Relaxed structures from a DFT study of these cases:
- an N dangling bond (backed by two Si) with added F near the interface of Si3N4 on the polar faces of Al0.25Ga0.75N
- an N dangling bond (backed by two Si) near the interface of Si3N4 on the polar faces of Al0.25Ga0.75N

They can include metastable forms and reference structures, such as a clean host or a free molecule. Learned potentials proposed many of the starting structures, and made any amorphous part.

A periodic cell (Al20FGa55H20N146Si50), relaxed in r2SCAN:
292
Lattice="11.4786 0 0 -0.4415 11.4701 0 -0.3003 -0.2072 23.7841" pbc="T T T"
H 7.227 10.409 0.027
N 10.214 1.165 0.479
N 0.039 6.622 0.536
N 9.17 4.393 0.679
N 6.979 1.986 0.814
N 3.832 2.715 0.833
N 0.753 3.513 0.838
N 6.089 5.025 0.769
N 2.127 8.893 0.838
N 10.566 9.67 0.826
N 4.306 11.077 0.78
N 1.642 0.409 0.942
N 3.102 5.803 0.944
N 8.307 7.36 0.928
N 5.245 8.042 0.906
N 7.471 10.434 1.006
Ga 8.729 2.491 1.24
Ga 10.14 7.845 1.334
Al 9.256 10.953 1.333
Ga 6.53 0.287 1.438
Ga 3.364 0.894 1.436
Al 0.417 1.67 1.361
Ga 5.682 3.195 1.407
Ga 10.949 4.862 1.396
Ga 7.834 5.565 1.445
Al 4.765 6.269 1.447
Ga 1.79 7.044 1.371
Al 0.845 10.182 1.415
Ga 2.581 4.095 1.456
Ga 6.991 8.632 1.529
Ga 3.903 9.328 1.494
N 9.229 10.93 3.24
N 0.36 1.75 3.272
N 8.795 2.509 3.252
N 10.965 4.841 3.308
N 10.106 7.838 3.294
N 0.863 10.073 3.324
N 6.525 0.203 3.382
N 3.491 0.953 3.383
N 5.658 3.323 3.365
N 2.576 4.054 3.404
N 7.825 5.542 3.369
N 4.825 6.328 3.37
N 1.736 7.109 3.369
N 6.949 8.613 3.442
N 3.897 9.318 3.419
Ga 1.687 0.442 3.923
Ga 10.099 1.239 3.945
Ga 6.997 2.014 3.93
Al 3.043 5.827 3.923
Ga 10.551 9.642 3.934
Ga 3.901 2.752 3.992
Ga 0.805 3.515 3.965
Ga 9.203 4.282 3.951
Al 6.087 5.057 3.976
Ga -0.031 6.604 3.991
Ga 8.332 7.34 3.972
Al 5.218 8.077 4.01
Al 2.138 8.852 3.996
Ga 7.453 10.43 3.972
Ga 4.342 11.141 4.037
N 2.999 5.843 5.849
N 1.694 0.458 5.894
N 10.098 1.225 5.896
N 6.989 1.957 5.902
N 3.895 2.749 5.933
N 0.775 3.542 5.92
N 9.254 4.298 5.901
N 6.107 5.043 5.861
N -0.03 6.555 5.941
N 8.336 7.359 5.909
N 5.193 8.129 5.89
N 2.165 8.85 5.897
N 10.538 9.649 5.883
N 7.423 10.453 5.923
N 4.368 11.128 5.987
Al 6.548 0.212 6.531
Ga 8.762 2.498 6.514
Ga 5.67 3.258 6.534
Ga 2.57 4.05 6.524
Al 10.983 4.8 6.523
Ga 7.875 5.556 6.497
Ga 4.775 6.32 6.518
Al 1.722 7.093 6.492
Ga 10.114 7.87 6.532
Ga 6.978 8.641 6.505
Al 3.894 9.364 6.524
Ga 9.213 10.914 6.544
Ga 3.454 0.963 6.566
Ga 0.386 1.736 6.561
Ga 0.833 10.143 6.552
N 6.538 0.215 8.435
N 10.993 4.79 8.418
N 7.828 5.553 8.432
N 1.727 7.096 8.381
N 6.946 8.625 8.448
N 3.923 9.328 8.413
N 3.423 1.001 8.528
N 0.419 1.699 8.531
N 8.759 2.502 8.456
N 5.632 3.284 8.492
N 2.612 4.006 8.485
N 4.828 6.315 8.476
N 10.107 7.91 8.473
N 0.848 10.191 8.524
N 9.214 10.914 8.494
Ga 9.2 4.312 9.03
Ga -0.038 6.602 9.027
Ga 8.316 7.359 9.015
Al 5.223 8.09 9.03
Ga 10.088 1.235 9.112
Ga 6.981 1.998 9.093
Al 3.899 2.757 9.104
Ga 0.842 3.517 9.135
Al 6.108 5.033 9.051
Ga 3.022 5.815 9.091
Ga 2.155 8.857 9.114
Ga 7.429 10.408 9.084
Ga 4.31 11.134 9.065
Al 1.719 0.453 9.172
Ga 10.56 9.692 9.191
N 6.129 5.003 10.944
N -0.017 6.643 10.949
N 8.344 7.382 10.923
N 5.211 8.089 10.916
N 3.903 2.766 11.003
N 9.194 4.315 10.953
N 2.966 5.843 11.037
N 7.432 10.412 11.044
N 4.263 11.05 11.005
N 1.689 0.456 11.098
N 10.069 1.297 11.056
N 7.04 1.982 11.063
N 0.818 3.496 11.134
N 2.18 8.807 11.081
N 10.559 9.756 11.209
Ga 10.967 4.868 11.528
Ga 6.466 0.167 11.588
Al 8.786 2.58 11.58
Ga 5.67 3.231 11.632
Ga 7.86 5.622 11.584
Ga 4.784 6.275 11.557
Ga 10.098 7.902 11.602
Ga 6.984 8.598 11.563
Al 3.929 9.269 11.608
Ga 3.478 0.97 11.711
Al 0.352 1.708 11.657
Al 1.67 7.072 11.676
Ga 2.604 4.06 11.783
Ga 9.131 11.026 11.758
Ga 0.944 10.118 11.87
H 0.227 1.511 13.234
H 3.737 1.129 13.29
N 6.093 0.004 13.417
N 8.939 2.949 13.386
N 10.791 5.205 13.453
N 8.073 5.776 13.5
N 5.007 6.116 13.454
N 1.393 7.154 13.547
N 9.99 7.823 13.495
N 6.979 8.288 13.45
N 4.057 8.698 13.556
N 5.573 3.146 13.724
N 2.95 4.284 13.656
N 9.021 -0.002 13.802
N 1.571 9.834 13.814
H 6.545 3.394 13.943
H -0.019 4.539 13.873
Si 9.145 4.569 13.935
Si 8.393 7.422 14.008
Si 5.488 7.625 14.044
H 4.259 9.633 13.95
Si -0.215 6.846 14.115
Si 4.553 4.662 14.209
H 0.442 2.655 14.293
Si 2.381 8.347 14.315
Si 5.597 1.34 14.438
H 9.32 10.973 14.355
Si 6.955 11.184 14.482
Si 8.835 1.724 14.565
N 0.548 3.394 15.002
N 7.255 1.386 15.138
Si 2.169 3.905 15.118
Si 0.892 10.606 15.108
N 1.522 0.808 15.371
N 10.667 10.65 15.535
N 9.198 4.324 15.603
N 3.364 2.742 15.702
N 8.463 7.867 15.715
N 4.651 0.459 15.761
N 10.094 1.84 15.764
N 5.688 7.661 15.757
N 6.585 10.182 15.789
N 4.706 4.842 15.941
N -0.383 6.802 15.866
Si 10.613 3.461 16.027
N 2.804 8.052 16.004
Si -0.102 0.812 16.132
Si 3.021 1.179 16.136
H 9.043 5.121 16.206
N 1.949 5.259 16.249
Si 7.034 8.597 16.301
Si 9.807 7.595 16.747
Si 4.367 7.935 16.745
N 1.283 10.027 16.749
Si 4.535 3.347 16.827
Si 5.265 10.867 16.777
H 6.413 2.051 16.892
Si 0.497 5.761 17.004
Si 3.443 5.398 17.054
Si -0.366 10.205 17.156
N 4.241 9.58 17.388
N 5.689 2.355 17.55
N 11.073 4.223 17.462
Si 2.505 9.169 17.453
H 6.812 6.047 17.662
N 2.601 1.353 17.787
N 10.303 8.92 17.799
N -0.136 0.326 17.859
N 9.397 6.444 17.937
N 6.849 0.121 18.037
N 4.048 6.71 17.95
N 7.081 8.781 18.016
N 3.498 4.005 18.052
H 2.05 0.613 18.195
N 0.597 6.757 18.442
H 8.706 2.155 18.606
Si 7.923 5.991 18.625
Si 2.66 2.738 18.785
Si 7.377 10.373 18.754
Si 10.059 3.895 18.896
Si 5.911 1.289 18.993
N 9.657 2.219 18.954
N 8.347 4.433 19.187
Si 10.558 6.523 19.226
N 2.102 8.854 19.191
Si 10.369 0.696 19.269
N 8.989 10.68 19.351
Si 10.106 9.3 19.501
Si 6.501 8.127 19.569
Si 4.259 6.302 19.675
N 4.981 -0.048 19.816
N 1.277 3.038 19.802
Si 1.593 7.275 19.794
N 10.92 4.988 19.929
N 3.764 2.322 20.008
N 5.399 4.948 20.027
N 2.554 5.87 20.126
N 7.486 6.846 20.084
N 4.888 7.944 20.119
N 6.335 2.548 20.158
N 9.878 7.776 20.183
N 6.661 9.749 20.198
Si 7.085 4.08 20.281
N 2.143 0.322 20.36
Si 1.712 10.07 20.436
Si 1.113 4.659 20.46
N -0.034 9.889 20.462
Si 4.857 3.409 20.593
Si 3.773 0.754 20.655
Si 4.77 9.74 20.655
Si 1.136 1.611 20.893
F 7.894 0.895 20.974
N 11.003 0.954 20.986
H -0.392 10.714 20.963
Si 8.678 7.316 21.324
N 0.692 7.368 21.418
H 0.153 8.233 21.384
N 3.131 9.88 21.531
Si 7.225 9.962 21.831
N 7.341 4.321 22.026
N 8.523 0.107 22.056
N 0.772 4.824 22.178
N 9.547 5.994 22.21
N 8.136 8.618 22.245
N 4.074 0.94 22.335
N 4.5 3.659 22.265
N 5.513 10.109 22.277
Si 9.877 1.231 22.421
N 1.674 2.299 22.388
N 10.113 3.012 22.395
H 5.479 6.146 22.405
Si -0.167 6.232 22.499
Si 8.951 4.379 22.686
Si 5.762 4.75 22.798
Si 4.043 10.825 22.815
Si 3.429 2.416 22.893
Si 0.38 3.346 22.897
H 1.901 8.668 23.6
H 10.228 9.445 23.586
H 7.95 7.333 23.699
H 4.971 7.892 23.669

A periodic cell (Al20FGa55H20N146Si50, charge +1, net moment 1 μB), relaxed in HSE06:
292
Lattice="11.4786 0 0 -0.4415 11.4701 0 -0.3003 -0.2072 23.7841" pbc="T T T"
H 7.266 10.337 0.004
N 10.184 1.215 0.468
N 0.04 6.638 0.526
N 9.177 4.41 0.669
N 3.822 2.722 0.825
N 0.749 3.528 0.829
N 6.088 5.04 0.753
N 2.12 8.907 0.835
N 10.558 9.69 0.818
N 4.307 11.079 0.764
N 1.633 0.42 0.941
N 8.308 7.375 0.908
N 5.244 8.055 0.904
N 3.1 5.813 0.952
N 7.466 10.436 0.987
N 6.985 2.012 1.057
Ga 8.851 2.533 1.264
Ga 10.143 7.864 1.329
Al 9.252 10.97 1.319
Ga 3.354 0.897 1.434
Al 0.415 1.685 1.355
Ga 5.59 3.287 1.441
Ga 10.963 4.893 1.388
Ga 7.836 5.581 1.439
Al 4.758 6.29 1.448
Ga 1.786 7.058 1.371
Al 0.836 10.194 1.418
Ga 6.497 0.191 1.47
Ga 2.563 4.109 1.456
Ga 6.992 8.629 1.535
Ga 3.889 9.326 1.494
N 8.784 2.518 3.244
N 9.222 10.941 3.229
N 0.353 1.761 3.265
N 10.96 4.85 3.299
N 10.101 7.845 3.286
N 0.859 10.081 3.322
N 6.522 0.211 3.384
N 3.49 0.96 3.376
N 5.655 3.329 3.368
N 2.572 4.059 3.398
N 7.823 5.551 3.358
N 4.825 6.335 3.366
N 1.731 7.117 3.363
N 6.947 8.621 3.44
N 3.895 9.327 3.415
Ga 1.681 0.448 3.922
Ga 10.1 1.238 3.947
Al 3.039 5.835 3.923
Ga 10.547 9.648 3.933
Ga 6.993 2.019 3.956
Ga 3.884 2.756 4.004
Ga 0.798 3.526 3.967
Ga 9.202 4.301 3.954
Al 6.088 5.074 3.985
Ga -0.034 6.613 3.993
Ga 8.331 7.348 3.978
Al 5.214 8.085 4.014
Al 2.134 8.857 3.998
Ga 7.459 10.431 3.983
Ga 4.328 11.144 4.05
N 2.998 5.845 5.844
N 1.692 0.463 5.888
N 10.094 1.23 5.889
N 6.986 1.961 5.904
N 3.892 2.752 5.932
N 0.773 3.546 5.915
N 9.25 4.3 5.895
N 6.106 5.045 5.86
N -0.033 6.56 5.937
N 8.333 7.362 5.908
N 5.192 8.132 5.889
N 2.163 8.854 5.895
N 10.534 9.654 5.878
N 7.421 10.457 5.922
N 4.366 11.132 5.987
Al 6.545 0.212 6.542
Ga 8.763 2.501 6.521
Ga 5.664 3.264 6.543
Ga 2.565 4.056 6.529
Al 10.982 4.804 6.526
Ga 7.873 5.561 6.503
Ga 4.771 6.324 6.521
Al 1.72 7.096 6.493
Ga 10.112 7.875 6.536
Ga 6.974 8.643 6.511
Al 3.892 9.364 6.529
Ga 9.211 10.917 6.55
Ga 3.449 0.966 6.574
Ga 0.384 1.74 6.561
Ga 0.83 10.147 6.552
N 6.537 0.216 8.437
N 10.991 4.789 8.416
N 7.828 5.552 8.432
N 1.726 7.095 8.379
N 6.946 8.625 8.449
N 3.923 9.328 8.413
N 3.423 1 8.527
N 0.416 1.7 8.525
N 8.757 2.501 8.454
N 5.631 3.283 8.492
N 2.61 4.007 8.482
N 4.826 6.315 8.473
N 10.105 7.91 8.472
N 0.846 10.19 8.519
N 9.211 10.914 8.494
Ga 9.2 4.31 9.033
Ga -0.039 6.602 9.027
Ga 8.314 7.358 9.02
Al 5.223 8.089 9.033
Ga 10.088 1.234 9.114
Ga 6.981 1.998 9.098
Al 3.896 2.758 9.108
Ga 0.842 3.515 9.135
Al 6.107 5.033 9.055
Ga 3.021 5.815 9.094
Ga 2.154 8.856 9.113
Ga 7.427 10.407 9.09
Ga 4.31 11.131 9.07
Al 1.716 0.452 9.171
Ga 10.559 9.692 9.194
N 6.129 4.997 10.945
N -0.018 6.638 10.948
N 8.343 7.378 10.925
N 5.212 8.082 10.918
N 3.903 2.763 11.004
N 9.196 4.31 10.953
N 2.965 5.839 11.037
N 7.432 10.408 11.048
N 4.265 11.044 11.006
N 1.688 0.45 11.092
N 10.069 1.293 11.053
N 7.039 1.978 11.063
N 0.82 3.494 11.127
N 2.178 8.804 11.076
N 10.558 9.752 11.209
Ga 10.969 4.863 11.528
Ga 6.466 0.164 11.593
Al 0.354 1.706 11.65
Al 8.787 2.576 11.58
Ga 5.67 3.226 11.632
Ga 7.861 5.616 11.584
Ga 4.783 6.268 11.559
Ga 10.099 7.897 11.603
Ga 6.984 8.592 11.566
Al 3.927 9.261 11.604
Ga 3.477 0.964 11.707
Al 1.669 7.069 11.675
Ga 2.604 4.055 11.784
Ga 9.132 11.024 11.757
Ga 0.943 10.114 11.867
H 0.237 1.503 13.228
H 3.718 1.119 13.29
N 6.098 0.017 13.424
N 8.944 2.941 13.385
N 10.798 5.194 13.454
N 8.078 5.762 13.496
N 5.011 6.096 13.454
N 1.391 7.152 13.547
N 9.99 7.807 13.494
N 6.978 8.271 13.452
N 4.056 8.681 13.554
N 5.574 3.133 13.732
N 2.952 4.273 13.659
N 9.023 0.001 13.806
N 1.575 9.829 13.813
H 6.544 3.386 13.947
H -0.015 4.53 13.876
Si 9.154 4.561 13.93
H 4.263 9.614 13.945
Si 8.394 7.403 14.003
Si 5.487 7.606 14.039
Si -0.216 6.835 14.111
Si 4.553 4.646 14.214
H 0.452 2.647 14.304
Si 2.382 8.342 14.311
Si 5.61 1.347 14.45
H 9.319 10.978 14.357
Si 6.958 11.19 14.486
Si 8.843 1.722 14.568
N 0.558 3.385 15.01
Si 2.177 3.9 15.124
Si 0.902 10.602 15.108
N 7.263 1.384 15.15
N 1.531 0.803 15.383
N 10.677 10.65 15.529
N 9.208 4.314 15.597
N 3.373 2.74 15.71
N 8.464 7.849 15.71
N 4.662 0.469 15.768
N 10.102 1.835 15.769
N 5.687 7.649 15.751
N 6.589 10.176 15.784
N 4.705 4.832 15.947
N -0.385 6.787 15.865
Si 10.62 3.457 16.023
N 2.808 8.046 16.005
Si -0.093 0.808 16.129
Si 3.03 1.179 16.144
H 9.047 5.106 16.201
N 1.948 5.248 16.255
Si 7.034 8.585 16.279
Si 9.806 7.58 16.741
Si 4.372 7.928 16.742
N 1.285 10.021 16.748
Si 4.539 3.342 16.839
Si 5.27 10.862 16.768
H 6.411 2.044 16.911
Si 0.493 5.749 17.001
Si 3.443 5.391 17.052
Si -0.365 10.196 17.145
Si 2.512 9.161 17.439
N 4.245 9.574 17.38
N 11.07 4.212 17.467
N 5.693 2.352 17.572
H 6.811 6.044 17.684
N 2.601 1.354 17.793
N 10.296 8.915 17.787
N -0.145 0.31 17.858
N 9.405 6.431 17.938
N 4.053 6.701 17.948
N 6.852 0.114 18.029
N 7.085 8.763 17.998
N 3.506 4.006 18.064
H 2.034 0.62 18.189
N 0.604 6.748 18.437
H 8.755 2.143 18.518
Si 7.934 5.987 18.635
Si 7.372 10.354 18.723
Si 2.676 2.733 18.792
Si 10.069 3.89 18.901
Si 5.922 1.277 18.997
N 9.653 2.208 18.987
N 8.361 4.429 19.195
Si 10.57 6.514 19.22
N 2.115 8.846 19.182
Si 10.368 0.682 19.264
N 8.976 10.67 19.371
Si 6.496 8.111 19.547
Si 10.112 9.294 19.483
Si 4.267 6.277 19.663
N 4.989 -0.06 19.813
N 1.296 3.033 19.817
Si 1.604 7.267 19.78
N 10.933 4.981 19.932
N 3.793 2.306 20.004
N 5.422 4.913 20.038
N 2.561 5.861 20.123
N 7.495 6.852 20.088
N 4.892 7.923 20.114
N 6.391 2.494 20.203
N 9.897 7.773 20.169
N 6.634 9.738 20.157
Si 7.105 4.058 20.282
N 2.148 0.317 20.364
N -0.022 9.888 20.435
Si 1.721 10.061 20.417
Si 1.128 4.663 20.456
Si 4.897 3.369 20.604
Si 4.779 9.732 20.633
Si 3.781 0.737 20.651
Si 1.145 1.605 20.895
N 11.006 0.936 20.995
H -0.378 10.697 20.954
Si 8.69 7.352 21.303
H 0.153 8.227 21.345
N 0.699 7.368 21.397
N 3.146 9.884 21.516
Si 7.235 10.018 21.755
N 8.44 0.235 21.958
N 7.348 4.323 22.03
N 0.783 4.835 22.176
N 9.548 6.022 22.207
N 8.187 8.704 22.182
N 4.078 0.939 22.337
N 4.526 3.636 22.272
N 5.533 10.126 22.254
Si 9.866 1.277 22.354
N 1.675 2.301 22.391
N 10.12 3.04 22.376
H 5.467 6.158 22.39
Si -0.163 6.243 22.481
F 7.437 1.052 22.608
Si 8.96 4.408 22.672
Si 5.764 4.765 22.771
Si 4.053 10.82 22.789
Si 3.423 2.415 22.88
Si 0.384 3.36 22.888
H 1.888 8.684 23.599
H 10.216 9.463 23.58
H 7.958 7.334 23.683
H 4.97 7.9 23.669

A periodic cell (Al20FGa55H20N146Si50), relaxed in HSE06:
292
Lattice="11.4786 0 0 -0.4415 11.4701 0 -0.3003 -0.2072 23.7841" pbc="T T T"
H 7.235 10.384 0.013
N 10.181 1.208 0.464
N 0.037 6.635 0.528
N 9.17 4.411 0.673
N 3.821 2.725 0.834
N 0.747 3.526 0.832
N 6.082 5.044 0.765
N 2.117 8.908 0.847
N 10.555 9.69 0.826
N 4.304 11.081 0.77
N 8.302 7.381 0.917
N 5.238 8.055 0.914
N 1.628 0.424 0.955
N 6.955 2.024 0.988
N 3.096 5.814 0.966
N 7.457 10.447 0.995
Ga 8.729 2.514 1.26
Ga 10.136 7.864 1.331
Al 9.241 10.978 1.317
Ga 3.356 0.901 1.435
Al 0.396 1.685 1.357
Ga 5.646 3.236 1.446
Ga 10.947 4.877 1.391
Ga 7.829 5.581 1.441
Ga 1.782 7.059 1.376
Al 0.832 10.197 1.425
Ga 6.519 0.288 1.458
Ga 2.57 4.103 1.46
Al 4.759 6.283 1.456
Ga 6.985 8.648 1.534
Ga 3.894 9.338 1.5
N 9.22 10.944 3.233
N 0.352 1.762 3.272
N 8.801 2.528 3.272
N 10.959 4.856 3.304
N 10.098 7.848 3.291
N 0.855 10.083 3.331
N 6.516 0.201 3.4
N 3.487 0.963 3.383
N 5.634 3.349 3.397
N 2.564 4.063 3.406
N 7.82 5.554 3.366
N 4.82 6.343 3.377
N 1.727 7.121 3.372
N 6.945 8.623 3.445
N 3.889 9.329 3.423
Ga 1.681 0.454 3.918
Ga 10.094 1.248 3.948
Ga 6.989 2.027 3.908
Al 3.036 5.837 3.921
Ga 10.54 9.654 3.93
Ga 3.886 2.764 4.004
Ga 0.794 3.528 3.965
Ga 9.2 4.297 3.957
Al 6.081 5.075 3.99
Ga -0.038 6.614 3.992
Ga 8.325 7.349 3.974
Al 5.212 8.091 4.014
Al 2.133 8.86 3.999
Ga 7.449 10.439 3.978
Ga 4.333 11.149 4.047
N 2.996 5.848 5.849
N 1.69 0.466 5.892
N 10.095 1.23 5.899
N 6.984 1.965 5.896
N 3.885 2.754 5.942
N 0.769 3.549 5.921
N 9.249 4.308 5.906
N 6.105 5.055 5.872
N -0.035 6.563 5.942
N 8.332 7.367 5.912
N 5.19 8.137 5.894
N 2.16 8.857 5.901
N 10.532 9.655 5.882
N 7.421 10.458 5.928
N 4.361 11.134 5.995
Al 6.545 0.221 6.528
Ga 8.756 2.503 6.509
Ga 5.666 3.264 6.529
Ga 2.563 4.058 6.526
Al 10.979 4.806 6.526
Ga 7.872 5.565 6.502
Ga 4.769 6.328 6.519
Al 1.718 7.098 6.491
Ga 10.11 7.878 6.533
Ga 6.973 8.649 6.508
Al 3.891 9.369 6.527
Ga 0.828 10.151 6.548
Ga 9.209 10.92 6.546
Ga 3.446 0.968 6.57
Ga 0.381 1.742 6.559
N 6.536 0.218 8.435
N 10.991 4.792 8.421
N 7.827 5.556 8.437
N 1.725 7.097 8.381
N 3.921 9.329 8.416
N 3.421 1.002 8.53
N 0.416 1.702 8.529
N 8.756 2.503 8.453
N 5.63 3.286 8.49
N 2.609 4.011 8.485
N 4.824 6.318 8.477
N 10.104 7.912 8.475
N 6.945 8.627 8.451
N 0.845 10.192 8.521
N 9.211 10.915 8.497
Ga 9.198 4.311 9.028
Al 6.105 5.034 9.05
Ga -0.04 6.604 9.025
Ga 8.313 7.361 9.018
Al 5.222 8.091 9.031
Ga 10.086 1.237 9.107
Ga 6.98 2.001 9.089
Al 3.897 2.76 9.102
Ga 0.842 3.517 9.132
Ga 3.02 5.817 9.091
Ga 2.153 8.858 9.109
Ga 7.425 10.41 9.084
Ga 4.31 11.135 9.063
Al 1.716 0.455 9.169
Ga 10.559 9.694 9.191
N 6.128 4.999 10.944
N -0.017 6.64 10.948
N 8.344 7.379 10.926
N 5.212 8.084 10.918
N 3.903 2.764 11.002
N 9.196 4.311 10.952
N 2.965 5.841 11.038
N 7.431 10.409 11.047
N 4.266 11.046 11.004
N 1.688 0.451 11.093
N 10.069 1.294 11.051
N 7.038 1.979 11.06
N 0.82 3.495 11.128
N 2.178 8.806 11.077
N 10.558 9.753 11.21
Ga 10.969 4.864 11.524
Ga 6.466 0.166 11.589
Al 0.353 1.707 11.646
Al 8.787 2.577 11.575
Ga 5.67 3.227 11.626
Ga 7.862 5.617 11.58
Ga 4.783 6.269 11.556
Ga 10.099 7.898 11.602
Ga 6.984 8.594 11.564
Al 3.927 9.263 11.601
Ga 3.478 0.966 11.702
Al 1.669 7.071 11.674
Ga 2.605 4.057 11.78
Ga 9.132 11.026 11.752
Ga 0.943 10.115 11.865
H 0.236 1.504 13.224
H 3.723 1.121 13.287
N 6.1 0.016 13.422
N 8.945 2.94 13.383
N 10.799 5.193 13.451
N 8.08 5.761 13.495
N 5.011 6.097 13.453
N 1.392 7.151 13.546
N 9.991 7.806 13.494
N 6.979 8.27 13.451
N 4.057 8.682 13.553
N 5.575 3.133 13.729
N 2.953 4.273 13.657
N 9.024 0 13.806
N 1.575 9.827 13.813
H 6.545 3.385 13.943
H -0.014 4.528 13.873
Si 9.156 4.559 13.927
H 4.264 9.614 13.945
Si 8.395 7.402 14.003
Si 5.488 7.607 14.038
Si -0.215 6.833 14.11
Si 4.554 4.645 14.212
H 0.455 2.644 14.301
Si 2.383 8.341 14.311
Si 5.61 1.346 14.449
H 9.321 10.977 14.356
Si 6.959 11.19 14.485
Si 8.845 1.721 14.566
N 0.56 3.384 15.005
N 7.265 1.384 15.147
Si 2.179 3.899 15.122
Si 0.903 10.6 15.109
N 1.532 0.801 15.379
N 10.679 10.648 15.53
N 9.211 4.312 15.594
N 3.374 2.737 15.704
N 5.689 7.65 15.749
N 8.466 7.848 15.71
N 4.664 0.466 15.766
N 10.105 1.833 15.764
N 6.591 10.175 15.784
N 4.705 4.83 15.944
N -0.383 6.783 15.862
Si 10.623 3.454 16.021
N 2.809 8.044 16.003
Si -0.092 0.804 16.133
Si 3.03 1.177 16.141
H 9.051 5.103 16.201
N 1.95 5.247 16.251
Si 7.036 8.585 16.281
Si 9.809 7.577 16.741
Si 4.374 7.926 16.742
N 1.288 10.019 16.747
Si 4.539 3.339 16.836
Si 5.273 10.862 16.773
H 6.415 2.043 16.912
Si 0.495 5.746 17.001
Si 3.443 5.389 17.051
Si -0.362 10.195 17.148
Si 2.513 9.158 17.442
N 4.246 9.572 17.375
N 11.073 4.208 17.464
N 5.692 2.349 17.568
H 6.821 6.036 17.675
N 2.599 1.354 17.787
N 10.303 8.909 17.784
N -0.14 0.309 17.858
N 9.41 6.425 17.934
N 4.055 6.699 17.946
N 6.851 0.114 18.032
N 7.085 8.763 17.997
N 3.504 4.002 18.057
H 2.041 0.617 18.19
N 0.609 6.745 18.433
H 8.742 2.14 18.558
Si 7.939 5.981 18.632
Si 7.374 10.352 18.728
Si 2.683 2.728 18.794
Si 10.072 3.885 18.903
Si 5.914 1.28 19.004
N 9.661 2.204 18.984
N 8.366 4.425 19.195
Si 10.575 6.508 19.22
N 2.117 8.841 19.181
Si 10.375 0.678 19.274
N 8.985 10.664 19.356
Si 10.116 9.289 19.483
Si 6.5 8.108 19.55
Si 4.273 6.273 19.666
N 4.994 -0.067 19.813
N 1.31 3.029 19.821
Si 1.606 7.262 19.782
N 10.942 4.976 19.927
N 3.818 2.293 19.983
N 5.423 4.909 20.025
N 2.565 5.857 20.121
N 7.5 6.845 20.081
N 4.895 7.918 20.112
N 6.399 2.498 20.198
N 9.899 7.766 20.165
N 6.642 9.731 20.161
Si 7.108 4.061 20.289
N 2.153 0.314 20.357
N -0.017 9.883 20.432
Si 1.729 10.059 20.42
Si 1.134 4.657 20.464
Si 4.902 3.367 20.607
Si 4.785 9.731 20.643
Si 3.785 0.73 20.655
Si 1.15 1.6 20.901
H -0.372 10.696 20.948
N 11.016 0.93 20.995
Si 8.695 7.337 21.305
H 0.155 8.22 21.345
N 0.7 7.359 21.395
N 3.152 9.885 21.516
Si 7.248 10.009 21.763
N 8.472 0.2 21.927
N 7.348 4.33 22.028
N 0.784 4.829 22.179
N 9.553 6.01 22.202
N 8.191 8.685 22.18
N 4.074 0.937 22.334
N 4.517 3.639 22.266
N 5.539 10.122 22.255
Si 9.866 1.258 22.375
N 1.678 2.297 22.393
N 10.121 3.03 22.374
H 5.461 6.138 22.388
F 7.462 1.054 22.5
Si -0.163 6.235 22.488
Si 8.957 4.395 22.685
Si 5.763 4.75 22.793
Si 4.064 10.827 22.805
Si 3.432 2.412 22.897
Si 0.381 3.351 22.893
H 1.887 8.69 23.612
H 10.216 9.465 23.589
H 7.951 7.339 23.691
H 4.963 7.896 23.679
